Co2B3 [P63/mmc]; MACE-MPA-0 (machine-learned potential) (remark: doubtful: it relaxed to a cell whose proportions differ from the given one's by over 8%); ΔEf -0.16 eV/atom